Computed values

When Na2Y2O(BO3)2 (P21/c) (at 300 K) is calculated with r²SCAN, the lattice thermal conductivity within one 100 nm grain (a) is 1.2 W/(m K), the lattice thermal conductivity within one 100 nm grain (b) is 1.4 W/(m K) and the lattice thermal conductivity within one 100 nm grain (c) is 1.4 W/(m K).